DFT results

KV6Si8O24 (C2/m), (001) surface
functional: r²SCAN
γ_surf: 0.03 J/m²

CsNi3In4 intermetallic (#166)
functional: r²SCAN+rVV10
bulk modulus B: 34 GPa